Calculated properties

crystal & case & functional & remark & isotropic ²⁵Mg hyperfine coupling a [MHz] & axial ²⁵Mg hyperfine coupling b (A∥ = a + 2b) [MHz] \\
\hline
magnesium oxide (MgO) & defect pair of a N dopant on an O site and an interstitial H atom, charge -1, spin 1/2, about Cs symmetry, nucleus: Mg with 1 H at 1.85 Å, 1 N at 2.03 Å and 5 O at 2.09 to 2.26 Å, 1.85 Å from the atom with the most spin & PBEsol on HSE06 geometries & this charge is never the stable one; the isotropic part lacks core polarization & -1.65 & -0.77 \\
α-alumina & defect pair of a Ga dopant on an Al site and a Mg dopant on an Al site, charge +1, spin 1, about C1 symmetry, nucleus: Mg with 6 O at 1.94 to 2.34 Å, part of the defect, 2.34 Å from the atom with the most spin & PBEsol on HSE06 geometries & the isotropic part lacks core polarization & 0.73 & -0.25 \\